Computed values

crystal	space group	case	theory	remark	result
Co3NiGe8	C2	neutral Ge vacancy (site 2 of 4), 36-atom cell	r2SCAN	-	D(E) averaged from about 0.4 eV below to about 0.4 eV above E_F 0.407 states/eV per atom
CoAl11	P-3m1, #164	neutral interstitial B atom (B_i), 48-atom supercell	optB86b-vdW	-	D(E) averaged from about 0.4 eV below to about 0.4 eV above E_F 0.466 states/eV per atom; degree of spin polarisation around E_F -8.52 %; maximum spin magnetic moment on a single atom 0.552 μB
Ca2Pd3Zn	R-3m, #166	-	HSE06	-	D(E) averaged from about 0.4 eV below to about 0.4 eV above E_F 0.270 states/eV per atom
B1 ZrC	-	Pb replacing Zr (PbZr), site fraction 1/16	rev-vdW-DF2	-	D(E) averaged from about 0.4 eV below to about 0.4 eV above E_F 0.214 states/eV per atom
HfZrAu2Ge4	P4mm	neutral Au-on-Hf antisite, 32-atom cell	HSE06	-	D(E) averaged from about 0.4 eV below to about 0.4 eV above E_F 0.318 states/eV per atom
SrZnGe	P-6m2	-	PBEsol	-	D(E) averaged from about 0.4 eV below to about 0.4 eV above E_F 0.370 states/eV per atom; shear modulus (VRH average) 36.26 GPa; aggregate Young's modulus Y (VRH) 87.97 GPa; elastic constant C11 123.0 GPa; elastic constant C12 36.56 GPa; elastic constant C13 17.79 GPa
Fe2P-type Co2P	-	Ni replacing Co (NiCo) (4-fold site), site fraction 1/18	PBEsol	-	D(E) averaged from about 0.4 eV below to about 0.4 eV above E_F 0.958 states/eV per atom; degree of spin polarisation around E_F -46.77 %; net spin magnetic moment per cell 8.216 μB; maximum spin magnetic moment on a single atom 0.917 μB
Pu3Al	P4mm	Sn substituting for Al, 1 in 8	rVV10	-	D(E) averaged from about 0.4 eV below to about 0.4 eV above E_F 2.338 states/eV per atom; net spin magnetic moment per cell 0.032 μB; maximum spin magnetic moment on a single atom 3.832 μB
La2PdAgGe2	P-6m2, #187	neutral interstitial N atom (N_i), 24-atom supercell	r²SCAN+SOC	-	D(E) averaged from about 0.4 eV below to about 0.4 eV above E_F 0.542 states/eV per atom
Sr3Ru4Sn4	I-43m, #217	Pb replacing Sn (PbSn), 12.5% Pb-doped	HSE06	-	D(E) averaged from about 0.4 eV below to about 0.4 eV above E_F 0.506 states/eV per atom
Sr3Fe2SnO9	P-3m1, #164	-	LDA	-	D(E) averaged from about 0.4 eV below to about 0.4 eV above E_F 0.305 states/eV per atom; degree of spin polarisation around E_F -25.60 %; maximum spin magnetic moment on a single atom 2.676 μB
In4Ga4N7As	Pm	Cd substituting for Ga (site 2 of 4), 12.5% Cd	PBEsol	-	D(E) averaged from about 0.4 eV below to about 0.4 eV above E_F 0.045 states/eV per atom
GdPt2Si2	P4/nmm, #129	-	optB86b-vdW+U+SOC	-	D(E) averaged from about 0.4 eV below to about 0.4 eV above E_F 0.451 states/eV per atom; maximum spin magnetic moment on a single atom 6.872 μB; maximum absolute m_orb over all atomic sites 0.007 μB
Zr2S	P63/mmc	Mo substituting for Zr, 1 in 16	r²SCAN+SOC	-	D(E) averaged from about 0.4 eV below to about 0.4 eV above E_F 0.608 states/eV per atom
TaCo2	Fd-3m	Cr substituting for Co, 1 in 16	r2SCAN	-	D(E) averaged from about 0.4 eV below to about 0.4 eV above E_F 1.060 states/eV per atom; degree of spin polarisation around E_F 3.33 %
Zr3V2C5	R-3m	Hf substituting for Zr (site 2 of 2), 1 in 12	HSE06	doubtful: the cells may differ in a second way, such as a distortion that only some of them made, so their differences needn't come from the stated change	D(E) averaged from about 0.4 eV below to about 0.4 eV above E_F 0.153 states/eV per atom
TaNbVN3	P3m1, #156	C replacing N (C_N) (next to 3 Nb and 3 Ta), 8.33% C-doped	revTPSS	-	D(E) averaged from about 0.4 eV below to about 0.4 eV above E_F 0.278 states/eV per atom
BaAl2Ge2	I4/mmm, #139	Ga replacing Ge (GaGe), site fraction 1/10	SOGGA	-	D(E) averaged from about 0.4 eV below to about 0.4 eV above E_F 0.298 states/eV per atom
Zr2Rh25	Immm, #71	near pair	TM	-	D(E) averaged from about 0.4 eV below to about 0.4 eV above E_F 1.245 states/eV per atom
Sc6P3As2Sb	C2/m, #12	neutral vacant Sc site (VSc) (next to 2 As, 3 P and 1 Sb), 36-atom supercell	vdW-DF2	-	D(E) averaged from about 0.4 eV below to about 0.4 eV above E_F 0.277 states/eV per atom
Hf2Ti3Al2C3	R3m, #160	N replacing C (NC) (next to 6 Hf), site fraction 1/12	PBEsol	-	D(E) averaged from about 0.4 eV below to about 0.4 eV above E_F 0.333 states/eV per atom
Mn2V3O8	C2/m, #12	neutral Mn antisite on the vanadium site (Mn_V) (site 1 of 2), 26-atom supercell	r²SCAN+rVV10	doubtful: the average over energy may be far from the value at the Fermi level itself, and can even change the other way	D(E) averaged from about 0.4 eV below to about 0.4 eV above E_F 0.248 states/eV per atom
HfZrAsP	R3m, #160	neutral P self-interstitial (P_i), 28-atom supercell	r2SCAN	-	D(E) averaged from about 0.4 eV below to about 0.4 eV above E_F 0.338 states/eV per atom
Zr2TaNbTe8	P-3m1, #164	neutral Nb antisite on the Zr site (NbZr), 36-atom supercell	HSE06+D3(BJ)	-	D(E) averaged from about 0.4 eV below to about 0.4 eV above E_F 0.430 states/eV per atom
Sc2AuAl3	R-3m	-	r2SCAN	-	D(E) averaged from about 0.4 eV below to about 0.4 eV above E_F 0.651 states/eV per atom
HfPtSe2Te2	P-3m1, #164	neutral Se antisite on the Hf site (SeHf), 24-atom supercell	HSE06	doubtful	D(E) averaged from about 0.4 eV below to about 0.4 eV above E_F 0.125 states/eV per atom
VRh3	Pm-3m	-	LDA	-	D(E) averaged from about 0.4 eV below to about 0.4 eV above E_F 0.727 states/eV per atom
SrPdAu4	P-6m2, #187	neutral Pd antisite on the Au site (PdAu) (8-fold site), 36-atom supercell	vdW-DF3-opt2	doubtful	D(E) averaged from about 0.4 eV below to about 0.4 eV above E_F 0.250 states/eV per atom
D022 TiAl3	I4/mmm	In substituting for Ti, 1 in 16	optB88-vdW	-	D(E) averaged from about 0.4 eV below to about 0.4 eV above E_F 0.458 states/eV per atom
Nb2VWC3	R3m, #160	-	WC	-	D(E) averaged from about 0.4 eV below to about 0.4 eV above E_F 0.417 states/eV per atom
Ni5Pt3Pd6Al2	C2, #5	-	PBEsol	doubtful	D(E) averaged from about 0.4 eV below to about 0.4 eV above E_F 1.134 states/eV per atom; mixing energy relative to Pt4Pd3Al and Ni4Pd3Al in the I4/mmm structure -14.86 meV per atom
SrCu2O3	Cmmm, #65	Ru replacing Cu (RuCu), site fraction 1/12	HSE06	-	D(E) averaged from about 0.4 eV below to about 0.4 eV above E_F 0.037 states/eV per atom; degree of spin polarisation around E_F -32.01 %; net spin magnetic moment per cell 5 μB; maximum spin magnetic moment on a single atom 1.898 μB